PBEsol gives rhombohedral Cu1 Ge1 P1 S1 [#160] (+2.25% shear, axes [1-100] and [11-20]) a min. optical phonon freq. at Γ (imag. as negative) of 71.61 cm^-1. PET-OMat-S (machine-learned potential) gives cubic Mg-Zr-Rh-In compound MgZrRhIn [#216] a v_L (polycrystal) of 4.487 km s⁻¹, a transverse wave speed c_T in a polycrystalline solid of 2.080 km s⁻¹ and a Debye characteristic temperature from elastic data of 261.7 K. PBEsol+U+D3(BJ)-ATM predicts that tetragonal Cu2 Lu1 O2 Sc1 Se2 [#99] has an ε_s of 21.5. r2SCAN gives orthorhombic yttrium copper hafnium sulfide YCuHfS4 [#74] (remark: without LO-TO splitting) a highest Γ-point phonon frequency of 356 cm^-1.